{"compound": "alpha-gallium nitride", "system": "Si substituting for N, charge -1", "method": "hybrid DFT (HSE06)", "Si–Ga interatomic distance (3 closest Ga neighbours) [angstrom]": 2.17, "Si–Ga bond-stretching force constant (3 nearest Ga neighbours) [eV/Å²]": 15.7, "interatomic distance r(Si–Ga) to the 4th closest Ga atom [angstrom]": 2.20, "bond-stretching force constant k between Si and its 4th closest Ga atom [eV/Å²]": 14.2}